DFT results

compound, space group, case, theory, result
Al5 Ni2 Ru1 Ti2, P4/mmm, -, N12, DOS within ~0.2 eV of EF 0.615 states/eV per atom
Pb3CdSe4, P4/mmm, +1% biaxial strain in the (100) plane, HSE06, calculated direct band gap 0.847 eV